Calculated properties

KRh2As2 (No. 139) / r²SCAN with the coupling to phonons / linear specific heat coefficient at the r2SCAN level: 4.28 mJ/(mol K²)
KLi2ThP2 (P-3m1) / r²SCAN+rVV10 / cell volume per atom: 26.9 Å³ per atom
SnBrCl (No. 62) / rev-vdW-DF2 / calculated Eg: 2.52 eV
Hg2Cd (No. 191) / r2SCAN / cell volume per atom: 25.6 Å³ per atom
CsAu2GaAl (No. 129) / r2SCAN / cell volume per atom: 30.1 Å³ per atom
Tl3SI (P4mm) / r2SCAN / crystallographic density Dx: 6.89 g/cc / signed distance to the hull of all other phases (positive above): 160 meV atom⁻¹ / cohesive energy: 2.51 eV per atom
Be2Zn2P3 (R-3m) / phonons alone in r²SCAN, at 300 K / electron λ_mfp (300 K, r2SCAN): 8.4 nm
NaMo2S4 (No. 166) / PBEsol / crystallographic density Dx: 4.85 g/cc / N(EF): 0.57 per eV per atom